| Compound | Space group | Case | Theory | Remark | Density of states within about 0.4 eV of the Fermi level [states/eV per atom] |
|---|---|---|---|---|---|
| ordered Mn8Sn0.5Ge0.5 | C2/m | +3.6% uniaxial strain along [010], other dimensions held | DFT (PBEsol) | doubtful: the average over energy may be far from the value at the Fermi level itself, and can even change the other way | 1.248 |